First-principles data

Q: What does DFT (r2SCAN) give for an O atom (bonded to 1 In, 1 Ga and 2 Zn; 3.75 Å from the defect) at interstitial H (charge +1; as a hydroxyl; nearest metals Zn at 2.3 Å, Ga at 2.5 Å, In at 2.6 Å, Zn at 2.8 Å and In at 2.9 Å) in amorphous InGaZnO4 of low density (5.53 g/cm³) (remark: such values missed their lab check; a learned potential made the glass)?
A: The ¹⁷O quadrupole coupling C_Q (eQV_zz/h) is 2.99 MHz and the ηQ is 0.42.